La₂InGa (Fm3̄m), (110) surface, 13.5 Å thick by r2SCAN+D3(BJ)-ATM => density of states within about 0.2 eV of the Fermi level 0.683 states/eV per atom
La₂AuCu₂ (P4/mbm), point defect V_Cu⁰, supercell size: 30 atoms by DFT (PBEsol) => density of states within about 0.4 eV of the Fermi level 0.815 states/eV per atom
GeO (Imm2), freestanding sheet, thickness of 4 layers by MVS => electron affinity 3.38 eV
TlInF₃ (I4/mmm) by r2SCAN+rVV10 => electron effective mass 0.91 m_e
NiGe2 (Fm-3m), neutral C interstitial, 24-atom cell by AM05 => density of states within about 0.4 eV of the Fermi level 0.405 states/eV per atom
InAl3As4 (P3m1) by DFT (PBEsol) => volume 24.2 Å³/atom
V₃Mo (Cmcm), (110) surface, 4.9 Å thick by rev-vdW-DF2 => density of states within about 0.2 eV of the Fermi level 1.074 states/eV per atom
CaNi₂SiAs (I4mm), point defect Asᵢ⁰, supercell size: 25 atoms by r2SCAN meta-GGA => largest shift of a host atom 1.067 Å